DFT results

1. Hf₂ScCaN₄ in Imma, no. 74, (110)-oriented surface, 4.6-Å-thick slab: r2SCAN density of states N(E) averaged over approximately EF ± 0.2 eV 0.366 states/eV per atom
2. Fe3As in P63/mmc, (0001) surface, 6.3 Å film: BEEF-vdW density of states N(E) averaged over approximately EF ± 0.2 eV 0.980 states/eV per atom, spin polarization around the Fermi energy -20.30 %, largest local spin magnetic moment μ_spin 2.641 μB
3. Ba₂As, film with its surfaces parallel to the (100) planes, approx. thickness 10 Å, La instead of the outermost Ba: LDA density of states N(E) averaged over approximately EF ± 0.2 eV 0.584 states/eV per atom
4. RuCu, (11-20) film, about 8 Å thick, with Mn for the outermost Ru: r2SCAN (remark: doubtful) density of states N(E) averaged over approximately EF ± 0.2 eV 0.777 states/eV per atom, spin polarization around the Fermi energy 26.71 %, largest local spin magnetic moment μ_spin 4.113 μB